Q: What does r2SCAN+rVV10 give for LiInBr4 (C2/m)?
A: The out-of-plane distance between a layer's outermost nuclei is 3.16 angstrom, the single-layer strain on separation from the parent crystal is 0.0 %, the stacking period per layer in the parent crystal is 6.25 angstrom and the shortest distance between atoms in adjacent layers is 3.85 angstrom.

Task: estimate the r2SCAN+rVV10 result for InTeF (P2₁/m).
Answer: out-of-plane distance between a layer's outermost nuclei 3.92 angstrom, stacking period per layer in the parent crystal 6.16 angstrom and shortest distance between atoms in adjacent layers 3.59 angstrom

Q: What does r2SCAN+rVV10 give for Nb2NiTe2Se4 (C2/m)?
A: The out-of-plane distance between a layer's outermost nuclei is 4.30 angstrom, the stacking period per layer in the parent crystal is 6.69 angstrom and the shortest distance between atoms in adjacent layers is 3.76 angstrom.

Task: estimate the r2SCAN+rVV10 result for CrNbS₅ (P2₁/m).
Answer: out-of-plane distance between a layer's outermost nuclei 7.27 angstrom, stacking period per layer in the parent crystal 7.79 angstrom and shortest distance between atoms in adjacent layers 3.10 angstrom

Task: estimate the r2SCAN+rVV10 result for Ho₂Te₅O₁₃ (P-1).
Answer: out-of-plane distance between a layer's outermost nuclei 10.75 angstrom, stacking period per layer in the parent crystal 10.44 angstrom and shortest distance between atoms in adjacent layers 2.72 angstrom

Task: estimate the r2SCAN+rVV10 result for Ba₄AsO (Cm).
Answer: out-of-plane distance between a layer's outermost nuclei 6.70 angstrom, stacking period per layer in the parent crystal 8.96 angstrom and shortest distance between atoms in adjacent layers 4.53 angstrom

Task: estimate the r2SCAN+rVV10 result for Ba₂Au (C2/m).
Answer: out-of-plane distance between a layer's outermost nuclei 3.80 angstrom, stacking period per layer in the parent crystal 7.53 angstrom and shortest distance between atoms in adjacent layers 4.46 angstrom

Q: What does r2SCAN+rVV10 give for C₉H₄CoN₂O₄ (P2₁/c)?
A: The out-of-plane distance between a layer's outermost nuclei is 6.41 angstrom, the stacking period per layer in the parent crystal is 7.46 angstrom and the shortest distance between atoms in adjacent layers is 1.74 angstrom.

Q: What does r2SCAN+rVV10 give for Bi₂MoO₄(TeO₃)₂ (C2/c)?
A: The out-of-plane distance between a layer's outermost nuclei is 5.35 angstrom, the stacking period per layer in the parent crystal is 6.26 angstrom and the shortest distance between atoms in adjacent layers is 2.78 angstrom.

Task: estimate the r2SCAN+rVV10 result for Ba₂Cu₂Al (R-3m).
Answer: out-of-plane distance between a layer's outermost nuclei 5.25 angstrom, single-layer strain on separation from the parent crystal 1.0 %, stacking period per layer in the parent crystal 9.49 angstrom and shortest distance between atoms in adjacent layers 4.08 angstrom

Q: What does r2SCAN+rVV10 give for C₁₄H₁₁KO₄ (C2/c)?
A: The out-of-plane distance between a layer's outermost nuclei is 14.04 angstrom, the stacking period per layer in the parent crystal is 14.53 angstrom and the shortest distance between atoms in adjacent layers is 2.32 angstrom.

Task: estimate the r2SCAN+rVV10 result for C9H8MnO6 (P21).
Answer: out-of-plane distance between a layer's outermost nuclei 12.20 angstrom, stacking period per layer in the parent crystal 9.57 angstrom and shortest distance between atoms in adjacent layers 2.25 angstrom

Task: estimate the r2SCAN+rVV10 result for C₁₀H₈Er₂N₄O₁₄S (C2/c).
Answer: out-of-plane distance between a layer's outermost nuclei 10.92 angstrom, stacking period per layer in the parent crystal 9.89 angstrom and shortest distance between atoms in adjacent layers 1.65 angstrom

Q: What does r2SCAN+rVV10 give for Ta₂PtSe₄S₂ (C2/m)?
A: The out-of-plane distance between a layer's outermost nuclei is 3.51 angstrom, the stacking period per layer in the parent crystal is 6.08 angstrom and the shortest distance between atoms in adjacent layers is 3.57 angstrom.

Q: What does r2SCAN+rVV10 give for Y₂GeCl₈ (C2/m)?
A: The out-of-plane distance between a layer's outermost nuclei is 3.93 angstrom, the stacking period per layer in the parent crystal is 5.97 angstrom and the shortest distance between atoms in adjacent layers is 3.58 angstrom.

Q: What does r2SCAN+rVV10 give for PuHI₂ (R3m)?
A: The out-of-plane distance between a layer's outermost nuclei is 4.30 angstrom, the single-layer strain on separation from the parent crystal is 0.0 %, the stacking period per layer in the parent crystal is 7.75 angstrom and the shortest distance between atoms in adjacent layers is 4.17 angstrom.

Task: estimate the r2SCAN+rVV10 result for titanium(IV) telluride (R-3m).
Answer: out-of-plane distance between a layer's outermost nuclei 3.42 angstrom, single-layer strain on separation from the parent crystal 0.0 %, stacking period per layer in the parent crystal 6.90 angstrom and shortest distance between atoms in adjacent layers 4.10 angstrom

Q: What does r2SCAN+rVV10 give for BiScCl₆ (C2)?
A: The out-of-plane distance between a layer's outermost nuclei is 2.91 angstrom, the stacking period per layer in the parent crystal is 5.87 angstrom and the shortest distance between atoms in adjacent layers is 3.58 angstrom.

Q: What does r2SCAN+rVV10 give for C₃H₄KN₇O (P2₁)?
A: The out-of-plane distance between a layer's outermost nuclei is 7.83 angstrom, the stacking period per layer in the parent crystal is 7.57 angstrom and the shortest distance between atoms in adjacent layers is 1.72 angstrom.

Task: estimate the r2SCAN+U+rVV10 result for AgMn₃Cl₈ (C2/m).
Answer: out-of-plane distance between a layer's outermost nuclei 2.85 angstrom, single-layer strain on separation from the parent crystal -0.2 %, stacking period per layer in the parent crystal 5.77 angstrom and shortest distance between atoms in adjacent layers 3.60 angstrom

Q: What does r2SCAN+rVV10 give for NaAuBr4·2H2O (Pnma)?
A: The out-of-plane distance between a layer's outermost nuclei is 5.82 angstrom, the stacking period per layer in the parent crystal is 6.61 angstrom and the shortest distance between atoms in adjacent layers is 2.51 angstrom.

Task: estimate the r2SCAN+U+rVV10 result for NaV₃Br₈ (R-3m).
Answer: out-of-plane distance between a layer's outermost nuclei 2.96 angstrom, single-layer strain on separation from the parent crystal 0.0 %, stacking period per layer in the parent crystal 6.14 angstrom and shortest distance between atoms in adjacent layers 3.83 angstrom

Q: What does r2SCAN+rVV10 give for Ba2NiCu (R3m)?
A: The out-of-plane distance between a layer's outermost nuclei is 4.02 angstrom, the single-layer strain on separation from the parent crystal is 0.3 %, the stacking period per layer in the parent crystal is 8.32 angstrom and the shortest distance between atoms in adjacent layers is 4.91 angstrom.

Q: What does r2SCAN+rVV10 give for MgPSeS2 (C2/m)?
A: The out-of-plane distance between a layer's outermost nuclei is 3.53 angstrom, the single-layer strain on separation from the parent crystal is 0.0 %, the stacking period per layer in the parent crystal is 6.71 angstrom and the shortest distance between atoms in adjacent layers is 3.85 angstrom.